{"compound": "orthorhombic Ga5Cu2Li3Se10", "space_group": "C222", "method": "r2SCAN+rVV10", "formation energy [eV per atom]": -0.8}
{"compound": "hexagonal CrBa3SbO3", "space_group": "P6_3/m", "method": "r2SCAN+rVV10", "net magnetic moment [μB per atom]": 0.0}
{"compound": "rhombohedral OsFeCl6", "space_group": "R-3", "method": "r2SCAN+U", "computed band gap [eV]": 0.3}
{"compound": "tetragonal PdBa2O2Cl2", "space_group": "I4/mmm", "method": "r2SCAN+rVV10", "shear modulus [GPa]": 33, "Young's modulus [GPa]": 86}
{"compound": "tetragonal RuBaKH7", "space_group": "P-42_1m", "method": "r2SCAN", "computed band gap [eV]": 2.7}
{"compound": "orthorhombic Pt2PbO6", "space_group": "Pnnm", "system": "no spin", "method": "r2SCAN", "volume [Å³ per atom]": 12}
{"compound": "rhombohedral VCr2MnSe6", "space_group": "R-3", "method": "r2SCAN", "volume [Å³ per atom]": 21}
{"compound": "LiMnPdGe", "space_group": "F-43m", "method": "r2SCAN", "net magnetic moment [μB per atom]": 1.0}